First-principles data

The (010) face of Cs<sub>2</sub>HfS<sub>3</sub> [P2<sub>1</sub>/m, No. 11] (3.9 Å slab) was studied in DFT-PBEsol, where its ionization energy equals 4.61 eV. The point defect Vac_Te^{0} (next to 3 Bi and 3 Ge) in a sheet of GeBiSbTe4 (28-atom host supercell) was studied in DFT (LDA) (remark: doubtful), where its ionization energy equals 5.33 eV.